crystal  symmetry  case  method  mean atomic volume [Å³/atom]
KNaCu2Se2  P-3m1  -2% biaxial strain in the (0001) plane  DFT-LDA  20.1
SrCuAgGeS₃Se  P1  at 4 GPa  PET-OMAD-S (machine-learned potential)  19.7